crystal & space group & system & functional & remark & result \\
\hline
Cu5Ge & R32 & [11-20] axis strained uniaxially by -0.75% & PET-OMat-S (machine-learned potential) & - & volume 12 Å³/atom \\
AlCoPt & P-62m & - & r²SCAN & without LO-TO splitting & highest zone-center phonon frequency 464 cm-1 \\
CsPCl6 & F-43m & - & r²SCAN & doubtful & hole mass (harmonic mean over directions) 2.885 m_e \\
TiSeO & P31 & on the lattice of GeSeO & HSE & - & theoretical band gap 2.1 eV \\